At the r2SCAN meta-GGA level, a sodium atom occupying a boron lattice site in zinc-blende boron monophosphide (spin-1/2 defect with net charge +1, Na in an off-center position) (remark: rough, as its spin state depends on the k-points; its structure depends on the supercell's size) shows a Na displacement from the ideal lattice site of 0.74 Å.